{"formula": "4H-carborundum", "case": "vanadium substituting for Si paired with interstitial C, 4H polytype, charge +2, spin 1/2, on the quasi-cubic site of Si, about Cs symmetry, nucleus: C with 1 C at 1.46 Å, 3 Si at 1.91 to 2.17 Å and 1 V at 2.13 Å, 2.13 Å from the atom with the most spin", "xc": "DD-PBE0 on HSE06 geometries", "A_iso(¹³C) [MHz]": -9.17, "dipolar ¹³C hyperfine coupling constant T (A∥ = a_iso + 2T) [MHz]": 6.87, "net spin within the atom's Voronoi cell [electrons]": 0.064}
{"formula": "C", "sg": "Fd-3m", "case": "Ge on C's site next to interstitial C, charge +1, spin 1/2, about C1 symmetry, nucleus: C with 3 C at 1.39 to 1.50 Å and 1 Ge at 1.82 Å, 2.13 Å from the atom with the most spin", "xc": "PBEsol on HSE06 geometries", "A_iso(¹³C) [MHz]": 49.5, "dipolar ¹³C hyperfine coupling constant T (A∥ = a_iso + 2T) [MHz]": 7.51, "net spin within the atom's Voronoi cell [electrons]": 0.060}